Calculated properties

Q: What does r2SCAN give for Cu as a dilute alloying solute in SrPdIn2 (#63) (remark: it replaces Pd; with a chemical potential of -0.93 eV for the replaced atom)?
A: The solution energy relative to the elemental solute is 0.33 eV.

Q: What does r2SCAN give for Si as a dilute alloying solute in BaNb7O9 (#123) (remark: it replaces Nb; with a chemical potential of -0.13 eV for the replaced atom)?
A: The solution energy relative to the elemental solute is 2.20 eV.

Task: estimate the r2SCAN result for Sn as a dilute alloying solute in cubic iron germanide (remark: it replaces Ge; with a chemical potential of 0.0 eV for the replaced atom).
Answer: solution energy relative to the elemental solute 0.81 eV

Task: estimate the r2SCAN result for Ni as a dilute alloying solute in fcc gold (remark: it replaces Au).
Answer: solution energy relative to the elemental solute 0.47 eV, enthalpy of solution at saturation 0.47 eV, volume change of the host lattice -6.4 Å³ per solute atom and impurity moment μ_imp 0.3 μB

Q: What does r2SCAN give for Sn as a dilute alloying solute in Ti2AlN (#194) (remark: it replaces Al; with a chemical potential of -0.78 eV for the replaced atom)?
A: The solution energy relative to the elemental solute is -0.63 eV.

Q: What does r2SCAN give for Co as a dilute alloying solute in SrSn3 (#166) (remark: it replaces Sn; with a chemical potential of 0.0 eV for the replaced atom)?
A: The solution energy relative to the elemental solute is 1.34 eV.

Q: What does r2SCAN give for a dilute Ga solute in DyTiGe (P4/nmm) (remark: it replaces Ge; with a chemical potential of -2.39 eV for the replaced atom)?
A: The solution energy relative to the elemental solute is -1.41 eV.

Q: What does r2SCAN give for a dilute Rh solute in V3Au2 (I4/mmm) (remark: it replaces Au; with a chemical potential of -0.21 eV for the replaced atom)?
A: The solution energy relative to the elemental solute is -0.47 eV.